{"formula": "O vacancy with 2 N in place of 2 O beside it near the interface of monoclinic HfO2(001) on amorphous SiO2", "case": "0.7 Å into the monoclinic HfO2 from interface 1", "xc": "HISS", "remark": "one site in one model; a metastable level in HSE06; the same calculation in HSE06 missed its lab check", "transition level above valence band of monoclinic HfO2 (+1/0) [eV]": 2.69}
{"formula": "TiN(001)–amorphous Al2O3–TiN(001) junction", "case": "Ti atom (bonded to 6 N at 2.01 to 2.26 Å; bonded to the added N; in the electrode's outer plane) at N on O's site (2.1 Å into the amorphous Al2O3 from the electrode's outer plane) in a stack", "xc": "PBEsol ΔSCF on r²SCAN geometries", "remark": "atoms' shifts narrowly missed their lab check; one small model of the interface; the stack has a lower, rebuilt form", "core-level Ti 2p3/2 binding energy (from the Fermi level, calibrated to one measured line) [eV]": 455.83, "core-level Ti 2p binding-energy shift (relative to the mean line inside the electrode without the defect) [eV]": 0.22, "initial-state part of the Ti 2p shift (relative to the mean line inside the electrode without the defect) [eV]": 0.24, "final-state (screening) part of the Ti 2p shift (relative to the mean line inside the electrode without the defect) [eV]": -0.02}
{"formula": "P diffusing outward at the Ru(10-11) surface", "case": "1.5 P atoms/nm², from its most stable site 2.15 to 4.3 Å deep to that on the surface", "xc": "rev-vdW-DF2", "remark": "not checked against measurements; metastable, as a structure with a displaced host atom lies over 1 eV lower; the saddle leads to a state with a displaced host atom; not the effective barrier, as the route passes a lower minimum that would trap the atom", "energy of the saddle point relative to the starting site (without zero-point energy) [eV]": 0.10}
{"formula": "thermal ALD of RhSi on Si-terminated MnP-type RhSi(011) (b < a < c) using [RhCl(PF3)2]2 followed by Si3H8", "case": "doses: 10 Pa for 2 s then 100 Pa for 10 s, with 5 s purges", "xc": "a mean-field microkinetic model on RPBE//rev-vdW-DF2 (worse than guessing on published processes)", "remark": "this model missed its lab check; growth from the precursor alone may be false; some by-products' volatility is assumed; saturation is unsure, as dense layers rebuild the surface; self-limited growth, off the film's composition; the amount may depend on the film's assumed reach", "net Rh growth per cycle (300 °C) [atoms/nm²]": 0.71, "net Si growth per cycle (300 °C) [atoms/nm²]": 0.39, "net Si growth per cycle (400 °C) [atoms/nm²]": 1.1}
{"formula": "Al(111) surface, no adsorbates or surface termination groups", "case": "reaction MoOCl4 → MoOCl3* + Cl* (dissociative adsorption), 1.10 nm² cell", "xc": "r²SCAN+rVV10", "zero-point correction to the adsorption energy before reaction [eV]": 0.00}
{"formula": "amorphous HfO2 with 6.7 OH per nm²", "case": "C atom (in C7H11HfN; bonded to 3 H and N; one of 2 alike) of the adsorbed product of the step O-H* + O-Hf(C5H5)(NMe2)2* → (O)2Hf(C5H5)(NMe2)* + HNMe2 (earlier: HfCp(NMe2)3 binds at O-H and loses NMe2 as HNMe2), coverage 0.84 per nm²", "xc": "r²SCAN ΔSCF on r²SCAN+rVV10 geometries", "remark": "not checked against measurements; one small patch, and a learned potential made the glass; the product may have lower forms", "core-level C 1s binding-energy shift (relative to C bonded to 3 H and N in gaseous HfCp(NMe2)3) [eV]": -0.98, "initial-state part of the C 1s shift (relative to C bonded to 3 H and N in gaseous HfCp(NMe2)3) [eV]": -0.03, "final-state (screening) part of the C 1s shift (relative to C bonded to 3 H and N in gaseous HfCp(NMe2)3) [eV]": -0.95}
{"formula": "gaseous SiMe", "case": "name: methylsilicon", "xc": "binary-encounter-Bethe (BEB) theory on G0W0 levels//ωB97X-D3(BJ)", "remark": "not checked against measurements", "electron energy at the peak of the ionization cross section [eV]": 56}
{"formula": "amorphous ternary oxide containing gallium and zinc in a mole ratio of 2 to 1", "case": "Ga atom (bonded to 4 O; 3.31 Å from the defect) at an O vacancy holding one H (charge +1; as H on metal; the missing O was bonded to 2 Ga and 2 Zn; nearest metals Ga at 1.7 Å, Ga at 2.2 Å, Zn at 2.5 Å, Zn at 2.5 Å and Zn at 2.9 Å)", "xc": "DFT (r2SCAN)", "remark": "such values missed their lab check; a learned potential made the glass", "quadrupole coupling C_Q of ⁷¹Ga [MHz]": 14.3, "field-gradient asymmetry η": 0.09}
{"formula": "clean Ge(100)-p(2×2) with buckled dimers", "case": "C atom (bonded to H and 2 C; C-C 1.36 to 1.48 Å) of intact adsorbed Pt(MeCp)Me3, coverage 0.78 per nm²", "xc": "r²SCAN+rVV10", "remark": "partly dissociated, with a bond stretched by over 18%; at best metastable, as a reacted form is lower", "bond length C-H [Å]": 1.08, "height above the adsorbate-free surface's top heavy atom [Å]": 1.4}
{"formula": "silicon-rich hydrogenated amorphous silicon nitride (SiN:H) with 13% H (modelled as Si52N56H16)", "case": "reaction Si-N + HCl → Si-Cl + H-N of one molecule with one Si-N bond, at one 1.76 Å bond picked for a low product, with the attacked Si bonded to 1 H, 2 N and 1 Si, and the leaving N to 3 Si at angles of 119° and 125° to the bond", "xc": "r²SCAN on r²SCAN+rVV10 geometries", "remark": "the same calculation in r2SCAN+rVV10 missed its lab check on reaction energies; the glass is a bond-switching model", "reaction energy (from the free gas and the empty glass, negative if favourable) [eV]": -0.65}
{"formula": "monoclinic P21/c ZrO2 co-doped with La (12.5%) and W (6.25%) on the cation sublattice", "case": "stress-free, one quasi-random Zr26La4W2O64 cell", "xc": "hybrid DFT (HSE06)", "remark": "not checked against measurements; the monoclinic phase is strongly distorted", "computed band gap (counting any defect levels) [eV]": 4.38}
{"formula": "TiSi2", "sg": "Cmcm", "case": "free-standing 1.14 nm thick (110) film, 20 atomic layers, both faces Si-terminated and cut 0.40 Å above the next Si layer", "xc": "PBEsol on rescaled r²SCAN geometries", "remark": "this method missed its lab check on elements' work functions", "work function [eV]": 4.96}
{"formula": "monoclinic O2Zr", "sg": "P21/c", "case": "aluminum–vacancy complex (Al_Zr–V_O), charge 0, spin 1/2, on the O site with 3 Zr at a mean 2.09 Å, about C1 symmetry, nucleus: Zr with 7 O at 2.07 to 2.29 Å, 3.4 Å from the atom with the most spin", "xc": "PBEsol on HSE06 geometries", "remark": "hardly checked against measurements for such a metal; the orbital term is left out, and may be large; the isotropic part lacks core polarization", "axial ⁹¹Zr hyperfine coupling b (A∥ = a + 2b) [MHz]": 0.46}
{"formula": "hydroxylated α-Al2O3(0001) with 15.3 bridging OH/nm²", "case": "reaction O-H* + O-SiH(NMe2)2* → (O)2SiH(NMe2)* + HNMe2 (later ligand exchange; following O-H* + SiH(NMe2)3 → O-SiH(NMe2)2* + HNMe2; the grafted Si is bonded to one O of the surface), 1.37 nm² cell", "xc": "transition-state theory on r²SCAN+rVV10", "remark": "this method missed its lab check on barriers; a higher saddle may lie on the way; a lower path may exist", "log10 of the rate constant of crossing the barrier in s⁻¹ (100 °C)": 1.7, "log10 of the rate constant of crossing the barrier in s⁻¹ (200 °C)": 4.0, "log10 of the rate constant of crossing the barrier in s⁻¹ (300 °C)": 5.4, "log10 of the rate constant of crossing the barrier in s⁻¹ (400 °C)": 6.4}
{"formula": "amorphous SiO2 slab with an areal density of 4.1 OH per nm²", "case": "etch step (*O)2Si(OH)2 + H2O(g) + H2O(g) → (*O)Si(OH)3 + *OH + H2O(g) (H2O breaking the Si-O back bond, with a second H2O as the proton's relay), at a site where one Si atom starts bonded to O at 1.60, O at 1.63, O at 1.64, O at 1.64 Å, 1.45 nm² cell", "xc": "r²SCAN+rVV10", "remark": "one patch of a glass that a learned potential made; one site of one small amorphous model; the surface is metastable, as it has a lower form", "length of the new Si-O bond in the product [Å]": 1.64, "length of the new O-H bond in the product [Å]": 0.96}
{"formula": "amorphous ternary oxide containing indium and gallium in a mole ratio of 1 to 1", "case": "In atom (bonded to 5 O; 3.98 Å from the defect) at an O vacancy with one H 3.2 Å away (charge -1; as H on metal; the missing O was bonded to 3 In and 1 Ga; the metals nearest to the vacant site are Ga at 1.7 Å, In at 1.8 Å, In at 2.5 Å, Ga at 3.6 Å and Ga at 3.7 Å)", "xc": "HSE06 on r²SCAN geometries", "remark": "such values missed their lab check, which had only other elements; a learned potential made the glass; metals trap two of the electrons, and in HSE06 such forms are almost never as stable as charge +1", "quadrupole coupling C_Q of ¹¹⁵In [MHz]": -399}